Simulation summary

[r2SCAN+rVV10 with HSE06 band edges] zinc-blende indium phosphide (F-43m, #216), interstitial palladium atom (remark: a lower state may be missing; a further charge may be stable): highest stable defect charge state = 1 e, q_min (lowest stable charge state) = 0.00 e
[DD-RSH-CAM] 4H-silicon carbide, interstitial lithium atom (remark: a lower state may be missing; this method missed its lab check): highest stable defect charge state = 1 e, q_min (lowest stable charge state) = 0.00 e
[DFT-HSE06] ferroelectric orthorhombic zirconium dioxide, interstitial hydrogen atom (remark: a lower state may be missing): highest stable defect charge state = 1 e, q_min (lowest stable charge state) = -1 e
[r2SCAN with HSE06 band edges] α-aluminium fluoride, substitutional gallium on the aluminum site (remark: a further charge may be stable): highest stable defect charge state = 0.00 e, q_min (lowest stable charge state) = -2 e
[r2SCAN with HSE06 band edges] rhombohedral indium gallium zinc oxide (ZnInGaO4) (R3m, #160), substitutional tungsten on the gallium site (remark: a further charge may be stable): highest stable defect charge state = 3 e, q_min (lowest stable charge state) = 1 e
[DD-RSH-CAM] zinc-blende aluminum arsenide, interstitial fluorine atom (remark: a lower state may be missing; this method missed its lab check): highest stable defect charge state = 1 e, q_min (lowest stable charge state) = -1 e
[DFT-HSE06] diamond-cubic germanium (Fd-3m, #227), interstitial molybdenum atom (remark: a lower state may be missing; this method missed its lab check): highest stable defect charge state = 1 e, q_min (lowest stable charge state) = 0.00 e
[r2SCAN with HSE06 band edges] orthorhombic tantalum(V) nitride (Ta3N5) (Cmcm, #63), substitutional molybdenum on the tantalum site, 8f site, 6-fold N coordination, ⟨d⟩ = 2.09 Å: highest stable defect charge state = 1 e, q_min (lowest stable charge state) = -1 e
[DFT-HSE06] zinc-blende GeSi, substitutional niobium on the silicon site (remark: a charge may not be stable): highest stable defect charge state = 1 e
[DD-RSH-CAM] sinoite (disilicon dinitride oxide), substitutional tungsten on the silicon site: highest stable defect charge state = 2 e, q_min (lowest stable charge state) = -3 e
[DD-RSH-CAM] In3AlAs4 (P-43m), Sb on Al's site, an ordered alloy: highest stable defect charge state = 2 e, q_min (lowest stable charge state) = 0.00 e
[DD-RSH-CAM] WO3 (P21/c), P on W's site (remark: a further charge may be stable; this method missed its lab check): highest stable defect charge state = 3 e, q_min (lowest stable charge state) = -1 e
[DFT-HSE06] cubic STO, substitutional hydrogen on the oxygen site (remark: a further charge may be stable; this method missed its lab check): highest stable defect charge state = 1 e, q_min (lowest stable charge state) = 0.00 e
[r2SCAN with HSE06 band edges] monoclinic ScAl7N8 (Cm, #8), substitutional magnesium on the scandium site, chemically ordered alloy (remark: a further charge may be stable; this method missed its lab check): highest stable defect charge state = 0.00 e, q_min (lowest stable charge state) = -1 e
[r2SCAN with HSE06 band edges] corundum-type gallium(III) oxide, interstitial tantalum atom (remark: a lower state may be missing; a further charge may be stable): highest stable defect charge state = 5 e, q_min (lowest stable charge state) = 0.00 e
[r2SCAN with HSE06 band edges] BN (F-43m), interstitial F (remark: a lower state may be missing): highest stable defect charge state = 1 e, q_min (lowest stable charge state) = -1 e
[r2SCAN+rVV10 with HSE06 band edges] cubic In4AsP3 (P-43m, #215), substitutional hydrogen on the phosphorus site, chemically ordered alloy: highest stable defect charge state = 2 e, q_min (lowest stable charge state) = 0.00 e
[DFT-HSE06] alpha-aluminum oxide (R-3c, #167), substitutional sodium on the aluminum site (remark: a further charge may be stable): highest stable defect charge state = 0.00 e, q_min (lowest stable charge state) = -2 e
[DFT-HSE06] α-arsenic selenide, interstitial copper atom (remark: a lower state may be missing; this method missed its lab check): highest stable defect charge state = 1 e, q_min (lowest stable charge state) = -1 e
[DD-RSH-CAM] zinc-blende boron phosphide, interstitial nitrogen atom (remark: a lower state may be missing; this method missed its lab check): highest stable defect charge state = 1 e, q_min (lowest stable charge state) = -1 e
[r2SCAN with HSE06 band edges] tetragonal PbTiO3 (P4mm), P on Ti's site (remark: this method missed its lab check): highest stable defect charge state = 1 e, q_min (lowest stable charge state) = -1 e
[DFT-HSE06] rutile GeO2 (P42/mnm), Zn on Ge's site (remark: a further charge may be stable): highest stable defect charge state = 0.00 e, q_min (lowest stable charge state) = -2 e
[dielectric-dependent range-separated hybrid r2SCAN] Y_Mo in free-standing monolayer 2H-MoS2 (remark: a further charge may be stable): most positive thermodynamically stable charge = 1 e, q_min (stable charge states) = -2 e
[r2SCAN with HSE06 band edges] cubic BAs (F-43m), Fe on B's site (remark: a further charge may be stable; this method missed its lab check): highest stable defect charge state = 1 e, q_min (lowest stable charge state) = -1 e